First-principles data

We ran SevenNet-l3i5+D3(BJ) (machine-learned potential) on monoclinic F6SrZn2 [C2/m, #12] and found that its volume is 15.1 Å³ per atom.
We ran HSE06 on CsBrCl2 [R-3m] and found that its energy of formation is -1.15 eV per atom.
When orthorhombic AgB4Ba2Ir2Rh [C222, #21] is calculated with r2SCAN+rVV10, the volume is 17.6 Å³ per atom.
We ran r2SCAN on tetragonal AgLaMg5 [P4/mmm, #123] and found that its density is 3.415 g/cm³, its mean distance to the nearest neighbour is 2.989 Å, its lattice constant a is 4.769 Å, its lattice constant c is 7.875 Å and its mean distance from Mg to its 11 nearest neighbours is 3.277 Å.